Calculated properties

GeSi3C4 (No. 156), uniaxial ε_[0001] = +1.5%, ε⊥ = 0
functional: GLLB-SC
directionally averaged hole effective mass (harmonic mean): 0.662 m_e

α-chromic oxide, uniaxial ε_[11-20] = +2.25%, ε⊥ = 0
functional: DFT (PBEsol)
remark: doubtful
directionally averaged hole effective mass (harmonic mean): 2.610 m_e

Si2CO6 (No. 21)
functional: vdW-DF2
remark: doubtful
directionally averaged hole effective mass (harmonic mean): 2.401 m_e

MgCd2Se2Te (P3m1)
functional: DFT (PBEsol)
directionally averaged hole effective mass (harmonic mean): 0.266 m_e

Sc5Al3N8 (No. 166), at p = 4 GPa
functional: DFT (PBEsol)
remark: doubtful: the gap is so narrow that the bands may be inverted
directionally averaged hole effective mass (harmonic mean): 0.439 m_e

Sc2InAlN4 (No. 166), biaxial ε∥ = +1.2%, (0001) plane
functional: DFT (PBE)
directionally averaged hole effective mass (harmonic mean): 0.653 m_e

Mg2CdZn5Se8 (No. 160), biaxial ε∥ = -3%, (0001) plane
functional: MS2
directionally averaged hole effective mass (harmonic mean): 0.478 m_e

β-quartz germanium oxide (No. 180)
functional: PBE+D3
remark: doubtful
directionally averaged hole effective mass (harmonic mean): 3.405 m_e

Ti2N2O (No. 36), -3% (100) biaxial strain, out-of-plane dimension fixed
functional: DFT (PBEsol)
directionally averaged hole effective mass (harmonic mean): 2.360 m_e
total energy per atom referenced to zero strain: 13.40 meV/atom
half-trace of the in-plane stress tensor (compression negative): -3.326 GPa

K2RbBiCl6 (No. 225), at p = 1.5 GPa
functional: DFT-LDA
directionally averaged hole effective mass (harmonic mean): 0.790 m_e

InAl2F9 (No. 123), at p = 1.5 GPa
functional: DFT-LDA
directionally averaged hole effective mass (harmonic mean): 2.753 m_e

Pb2ZrSnO6 (No. 123), at p = 8 GPa
functional: TPSS
directionally averaged hole effective mass (harmonic mean): 0.470 m_e

Cu2InGaO4 (No. 10)
functional: r2SCAN meta-GGA
remark: doubtful
directionally averaged hole effective mass (harmonic mean): 1.082 m_e

marcasite FeS2 (Pnnm), -0.8% uniaxial strain along [001]
functional: DFT (PBE)
directionally averaged hole effective mass (harmonic mean): 0.833 m_e
total energy per atom referenced to zero strain: 0.762 meV/atom
uniaxial stress (tension positive): -2.099 GPa

Ba2ZrTiO6 (No. 38)
functional: DFT (PBEsol)
remark: doubtful
directionally averaged hole effective mass (harmonic mean): 1.206 m_e

M'-lutetium orthotantalate, uniaxial [010] strain of +2%
functional: DFT (PBE)
directionally averaged hole effective mass (harmonic mean): 2.480 m_e

HfTiS4 (No. 7)
functional: PW91
directionally averaged hole effective mass (harmonic mean): 0.405 m_e

CaTaSbO6 (No. 216)
functional: DFT (PBEsol)
remark: doubtful
directionally averaged hole effective mass (harmonic mean): 1.408 m_e

In4GaAlP6 (No. 156)
functional: RPBE
directionally averaged hole effective mass (harmonic mean): 0.262 m_e

PbNb2O6 (R3), +0.5% biaxial strain in the (0001) plane
functional: DFT (PBEsol)
directionally averaged hole effective mass (harmonic mean): 2.316 m_e

CsRbLi4I6 (No. 12)
functional: DFT (PBE)
directionally averaged hole effective mass (harmonic mean): 0.769 m_e

In2Al2S3Se (No. 6), biaxial ε∥ = +1.5%, (010) plane
functional: DFT (PBEsol)
directionally averaged hole effective mass (harmonic mean): 0.557 m_e
total energy per atom referenced to zero strain: 2.917 meV/atom
half-trace of the in-plane stress tensor (compression negative): 1.397 GPa

Y2SiGeO7 (No. 8)
functional: GLLB-SC
remark: doubtful
directionally averaged hole effective mass (harmonic mean): 3.363 m_e

In3BN4 (No. 36)
functional: DFT-LDA
directionally averaged hole effective mass (harmonic mean): 1.165 m_e

SnSi2O6 (No. 21), in the GeSi2O6 lattice
functional: mBJ
remark: doubtful
directionally averaged hole effective mass (harmonic mean): 2.748 m_e

Cd4SnSiO8 (No. 216)
functional: PBE+D3
remark: doubtful
directionally averaged hole effective mass (harmonic mean): 1.313 m_e

BaSrTi2O6 (R3m)
functional: rSCAN
directionally averaged hole effective mass (harmonic mean): 1.177 m_e

Ga4TeSe3 (P3m1), +0.75% shear strain between [1-100] and [0001]
functional: PBE+D3(BJ)
directionally averaged hole effective mass (harmonic mean): 0.150 m_e
total energy per atom referenced to zero strain: 0.051 meV/atom
shear stress τ: 0.075 GPa

WMo3Te8 (No. 44), at p = 1.5 GPa
functional: r²SCAN+rVV10
directionally averaged hole effective mass (harmonic mean): 1.303 m_e

La2AsF2Cl (No. 99)
functional: rVV10
remark: doubtful: the gap is so narrow that the bands may be inverted
directionally averaged hole effective mass (harmonic mean): 0.315 m_e

CSi3O8 (No. 5)
functional: DFT (PBE)
directionally averaged hole effective mass (harmonic mean): 2.138 m_e

Zr3Se2S4 (P-1), +0.5% biaxial strain in the (001) plane
functional: DFT (PBEsol)
directionally averaged hole effective mass (harmonic mean): 0.678 m_e